Simulation summary

Task: estimate the r2SCAN+U result for Ni(VO)2(PO4)2·4H2O (I4/m, tetragonal).
Answer: O vacancy formation energy E_vac at the surface 4.42 eV

Task: estimate the DFT (r2SCAN) result for FeMnGe (P-3m1, trigonal).
Answer: total magnetic moment per atom 0.56 μB/atom

Task: estimate the HSE06+D3 result for BeAl2SiN4 (I-4).
Answer: average volume per atom 9.1 Å3/atom

Q: What does hybrid DFT (HSE06) give for MgTb2BaO5 (Immm, orthorhombic) (remark: 4f levels left out)?
A: The calculated bandgap energy is 4.42 eV.

Q: What does DFT (r2SCAN) give for Sn2Y (Cmcm, orthorhombic)?
A: The average volume per atom is 26.4 Å3/atom.

Q: What does DD-r2SCANH with spin-orbit coupling give for Cu2HgSiSeS3 (Cm)?
A: The calculated bandgap energy is 1.29 eV.

Q: What does r2SCAN+rVV10 give for Sc5Co4Ag (P4/mmm)?
A: The shear modulus μ is 58 GPa and the elastic modulus is 146 GPa.

Q: What does DFT (PBEsol) give for TaGe2 (P6222)?
A: The weighted surface energy γ̄ (Wulff shape) is 1.69 J m-2, the fraction of the Wulff shape covered by the predominant {hkl} family is 42 %, the particle flatness (Wulff model) is 1, the elongation of the Wulff shape is 1.12, the sphericity (Wulff construction) is 0.96 and the E_f of a 5 nm nanoparticle is -0.115 eV atom⁻¹.

Q: What does r2SCAN+rVV10 give for chalcopyrite CaGeN2?
A: The shear modulus μ is 55 GPa and the elastic modulus is 145 GPa.

Task: estimate the DFT (r2SCAN) result for WHg7Tl16Te16 (P1, triclinic).
Answer: formation energy from the elements -0.23 eV atom⁻¹

Task: estimate the DFT (PBEsol) result for the (110) surface of NbGe (P213).
Answer: surface energy γ 1.87 J m-2

Task: estimate the hybrid DFT (HSE06) result for fergusonite lanthanum niobate.
Answer: electron complexity factor (HSE06) 1.2, smallest principal electron effective mass (HSE06) 0.89 m_0, maximum eigenvalue of the electron effective mass tensor at the HSE06 level 2.06 m_0, minimum vertical separation between the two lowest conduction bands near the CBM (HSE06) 0.12 eV, assured electron Fermi-surface complexity factor N_v*K* at the HSE06 level 1.1 and assured HSE06 electron DOS effective mass 1.32 m_0

Task: estimate the r2SCAN+rVV10 result for the (010) surface of La3Sb2S (Fddd).
Answer: oxygen adsorption energy E_ads using this trial's XC functional -1.64 eV

Q: What does HSE06 with spin-orbit coupling where it matters, averaged at 300 K, over all directions give for SnPtTe (P2_13, cubic)?
A: The HSE06 mean hole effective mass m_h* is 0.23 m_0.

Q: What does DFT (r2SCAN) give for MgNa2GeO4 (Pc, monoclinic)?
A: The electronic dielectric permittivity ε_el (r2SCAN meta-GGA) is 2.59.

Q: What does DFT (r2SCAN) give for ZnBa4O (R-3m, rhombohedral) (remark: the magnetic order is undecided)?
A: The largest local moment is 0.22 μB, the volume magnetization μ_0M is 0.00 T, the modulus of the electron spin polarization P(E_F) is 0.00 % and the min(E_non-FM) − E_FM is -2 meV per magnetic atom.

Task: estimate the DFT (r2SCAN) result for Mn4Fe3Al2 (P-1).
Answer: average volume per atom 13.3 Å3/atom

Q: What does r2SCAN+rVV10 give for AlCo2Fe2 (R-3m, rhombohedral)?
A: The bulk modulus B is 180 GPa.

Task: estimate the DFT (r2SCAN) result for Al16Ti16Hf15Sr (P-3m1, trigonal) (nonmagnetic calculation).
Answer: average volume per atom 18.4 Å3/atom

Task: estimate the r2SCAN+rVV10 result for In5LiS8 (P-42m, tetragonal).
Answer: formation energy from the elements -0.83 eV atom⁻¹

Q: What does DFT (PBEsol) give for a (112)-oriented surface of BiSn2Sr5 (I4/mcm, tetragonal)?
A: The surface energy γ is 0.59 J m-2.

Q: What does DFT (r2SCAN) give for Ti5S2 (C2/c, monoclinic)?
A: The shear modulus μ is 60 GPa and the elastic modulus is 158 GPa.

Task: estimate the band alignment in G0W0 (on r2SCAN's bands) result for a (10-14)-oriented surface of LuGaB2O6 (R-3, rhombohedral).
Answer: IP (G0W0, most stable surface) 9.23 eV and G0W0 electron affinity 1.27 eV

Task: estimate the r2SCAN, from the Fermi surface result for Al6Fe6Sc (Immm, orthorhombic).
Answer: mean free-carrier plasma frequency ω_pl 3.37 eV

Task: estimate the the study of adsorption in HSE06 (starting from r2SCAN+rVV10's structures) result for a (010)-oriented surface of SnCdAg2Se2S2 (Pc, monoclinic) (remark: at this coverage).
Answer: DFT-HSE06 adsorption energy of atomic hydrogen 1.08 eV

Q: What does DFT (r2SCAN) give for Tl2Te3O7 (P-1, triclinic)?
A: The density ρ is 6.77 g/cc, the signed distance to the hull of all other phases (positive above) is -1 meV per atom and the cohesive energy is 3.61 eV atom⁻¹.

Q: What does DFT (r2SCAN) give for a neutral missing In atom in AlInAu2 (P2_1/m, monoclinic) (at the In-rich extreme)?
A: The E_f is 1.15 eV.

Q: What does DFT (r2SCAN) give for GaPrBa2S5 (Fmmm, orthorhombic)?
A: The average volume per atom is 25.5 Å3/atom.

Task: estimate the DFT (r2SCAN) result for Al7Cr (Fm-3m, cubic) (nonmagnetic calculation).
Answer: density ρ 3.33 g/cc, cohesive energy 3.50 eV atom⁻¹ and electronic density of states at the Fermi level N(E_F) 0.965 per eV per atom
When Al7Cr (orthorhombic) is measured, the density is 3.027 g/cm³ (X-ray).

Task: estimate the DFT (r2SCAN) result for Pd6FeTa (P4/mmm, tetragonal).
Answer: shear modulus μ 77 GPa and elastic modulus 204 GPa

Q: What does DFT (r2SCAN) give for Au3Sr2Ba2 (Cmcm, orthorhombic)?
A: The density ρ is 6.95 g/cc, the signed distance to the hull of all other phases (positive above) is 40 meV per atom, the cohesive energy is 3.24 eV atom⁻¹ and the electronic density of states at the Fermi level N(E_F) is 0.80 per eV per atom.

Q: What does DFT (r2SCAN) give for Ho4Sb3 (I-43d, cubic)?
A: The {100} Wulff area fraction is 1.6 %.